crystal & space group & functional & result & measured \\
\hline
Al$_4$Nb$_4$Si$_4$C$_{11}$ & P3m1 & r2SCAN meta-GGA & calculated density 4.76 g/cc; energy above the convex hull of competing phases 55 meV/atom; cohesive energy per atom 6.54 eV atom⁻¹; electronic density of states at the Fermi level N(E$_F$) 0.12 per eV per atom & - \\
Au$_2$ThSi$_2$ & I4/mmm & r2SCAN meta-GGA & calculated density 11.83 g/cc; energy above the convex hull of competing phases 2 meV/atom; cohesive energy per atom 5.00 eV atom⁻¹; electronic density of states at the Fermi level N(E$_F$) 0.30 per eV per atom & - \\
LaBa$_4$O$_5$ & I4 & r2SCAN meta-GGA & calculated density 6.29 g/cc; energy above the convex hull of competing phases 28 meV/atom; cohesive energy per atom 5.46 eV atom⁻¹; electronic density of states at the Fermi level N(E$_F$) 0.21 per eV per atom & - \\
Ga$_{24}$Th$_{10}$Cs$_5$ & Pmm2 & r2SCAN+rVV10 & calculated density 6.76 g/cc; energy above the convex hull of competing phases 36 meV/atom; cohesive energy per atom 4.18 eV atom⁻¹; electronic density of states at the Fermi level N(E$_F$) 0.27 per eV per atom & - \\
NbCuO$_3$ & C2/m & r2SCAN meta-GGA & calculated density 4.93 g/cc; energy above the convex hull of competing phases 32 meV/atom; cohesive energy per atom 5.91 eV atom⁻¹ & - \\
rocksalt barium telluride & - & r2SCAN+rVV10 & calculated density 5.08 g/cc; energy above the convex hull of competing phases -314 meV/atom; cohesive energy per atom 4.46 eV atom⁻¹ & density = 5.13 g/cm³ (298 K), cohesive energy = 3.66 eV per atom (heats of formation) \\
Zr$_{35}$Ca & P6/mmm & r2SCAN meta-GGA & calculated density 6.40 g/cc; cohesive energy per atom 5.56 eV atom⁻¹; electronic density of states at the Fermi level N(E$_F$) 0.723 per eV per atom & - \\
MgZnSnGeN4 & Pc & r2SCAN meta-GGA & calculated density 5.56 g/cc; energy above the convex hull of competing phases 7 meV/atom; cohesive energy per atom 4.10 eV atom⁻¹ & - \\